Calculated properties

Pd₅CoAs [No. 123], Va_Pd⁰ (11-fold site), vs. pure elements, 28 atoms/cell; r2SCAN; formation energy E_f: 1.25 eV
Hg₂Sb₂O₇ [No. 227], Va_O⁰ (2-fold site), vs. pure elements, 44 atoms/cell; HSE06; formation energy E_f: 3.33 eV
2H-WTe₂, Va_W⁰, tellurium-rich, 24 atoms/cell; PET-MAD-S 1.6 (machine-learned potential) (remark: doubtful: it includes the strain energy of another functional's geometry); formation energy E_f: 2.04 eV
RbNa2Au3Bi2 [R-3m], neutral Na vacancy, 32-atom cell, from the pure elements; LAK (remark: doubtful: it includes the strain energy of another functional's geometry); formation energy E_f: 0.85 eV